amorphous indium gallium oxide with an atomic In:Ga ratio of 3:1, O atom (bonded to 2 In and 1 Ga; to 3 In and 1 Ga without the defect; 3.33 Å from the defect) at interstitial H (charge -1; as a hydroxyl; nearest metals In at 2.3 Å, In at 2.4 Å, In at 2.7 Å, In at 2.9 Å and In at 2.9 Å) / r²SCAN (remark: such values missed their lab check; a learned potential made the glass; metals trap two of the electrons, and in HSE06 such forms are almost never as stable as charge +1) / ¹⁷O quadrupolar coupling constant C_Q 3.25 MHz / asymmetry parameter η of the electric field gradient tensor 0.67
amorphous In-Ga-Zn oxide (In:Ga:Zn = 1:3:6), O atom (bonded to 1 In, 1 Ga and 1 Zn at 1.85 to 2.11 Å), defect-free, quenched sample 8 / LAK on r²SCAN geometries (remark: such values missed their lab check; a learned potential made the glass) / ¹⁷O quadrupolar coupling constant C_Q 3.02 MHz